{"formula": "CdGeBi2", "sg": "I-42d", "xc": "MS-PBEl", "calculated energy band gap [eV]": 0.00}
{"formula": "BaTiNb2O8", "sg": "P-3m1", "xc": "rev-vdW-DF2", "calculated smallest valence-to-conduction band gap at the same k-point [eV]": 2.850}
{"formula": "Ni2Pt2Al", "sg": "C2/m", "xc": "MACE-MPA-0 (machine-learned potential)", "remark": "without LO-TO splitting", "highest optical phonon frequency at Γ [1/cm]": 279}
{"formula": "CsPd2H", "sg": "Fd-3m", "xc": "DFT (PBEsol)", "lowest zone-center optical phonon frequency (negative if imaginary) [1/cm]": 65.83, "ne − no": 0.000}